Simulation summary

Compound, Symmetry, System, Theory, Remark, Result, experimental value
trigonal VW3S5Se3, P3m1, "neutral vanadium self-interstitial, 36-atom supercell", BEEF-vdW, -, D(E) averaged from about 0.4 eV below to about 0.4 eV above E_F 0.299 states/eV per atom; spin polarisation in the vicinity of the Fermi level 7.03 %; total magnetic moment per cell 1.805 Bohr magnetons; highest spin magnetic moment among all atomic sites 1.876 Bohr magnetons, -
orthorhombic IrW3Ta4, Pmmm, "point defect Hf_Ta (next to 8 W), x_Hf = 6.25%", DFT (r2SCAN), -, D(E) averaged from about 0.4 eV below to about 0.4 eV above E_F 0.515 states/eV per atom, -
γ2-Mn5Al8, R3m, "W substituting for Mn (next to 7 Al and 5 Mn), 1 in 10", MS-B86bl, -, D(E) averaged from about 0.4 eV below to about 0.4 eV above E_F 0.596 states/eV per atom; spin polarisation in the vicinity of the Fermi level -16.80 %; total magnetic moment per cell 24.33 Bohr magnetons; highest spin magnetic moment among all atomic sites 2.956 Bohr magnetons, -
orthorhombic In3Au5, Cmcm, "neutral point defect H_i, 32-atom supercell", r2SCAN-L, -, D(E) averaged from about 0.4 eV below to about 0.4 eV above E_F 0.319 states/eV per atom, -
tetragonal Pt9TiSc2, P4/mmm, "neutral point defect V_Pt (site 3 of 4), 24-atom supercell", DFT (LDA), -, D(E) averaged from about 0.4 eV below to about 0.4 eV above E_F 0.536 states/eV per atom, -
trigonal AlTa2Zr3C2, P3m1, "point defect Cd_Al, 1 out of 4", HISS, -, D(E) averaged from about 0.4 eV below to about 0.4 eV above E_F 0.482 states/eV per atom, -
monoclinic AuPd3Fe, C2/c, -, DFT (PBEsol), -, D(E) averaged from about 0.4 eV below to about 0.4 eV above E_F 0.811 states/eV per atom; spin polarisation in the vicinity of the Fermi level -44.11 %; highest spin magnetic moment among all atomic sites 3.267 Bohr magnetons, -
rhombohedral Zr2PS2, R-3m, "point defect Cl_S, 1 out of 14", rev-vdW-DF2, -, D(E) averaged from about 0.4 eV below to about 0.4 eV above E_F 0.341 states/eV per atom, -
monoclinic NbTa3TiC5, Cm, "neutral point defect V_Ta (site 3 of 3), 30-atom supercell", optB88-vdW, -, D(E) averaged from about 0.4 eV below to about 0.4 eV above E_F 0.272 states/eV per atom, -
orthorhombic triiron aluminide, Immm, -, hybrid DFT (HSE06), doubtful: it relaxed to a cell whose proportions differ from the given one's by over 8%, D(E) averaged from about 0.4 eV below to about 0.4 eV above E_F 0.427 states/eV per atom; spin polarisation in the vicinity of the Fermi level -41.82 %; highest spin magnetic moment among all atomic sites 2.951 Bohr magnetons, "Fe3Al (Fm-3m): ordered moment 2.14 μB (for Fe, Fe I site)"
rocksalt indium arsenide, Fm-3m, -, r2SCAN+rVV10, doubtful, D(E) averaged from about 0.4 eV below to about 0.4 eV above E_F 0.522 states/eV per atom, -
tetragonal Zn3Pt4ScSr2, P-4m2, -, vdW-DF3-opt2, -, D(E) averaged from about 0.4 eV below to about 0.4 eV above E_F 0.440 states/eV per atom, -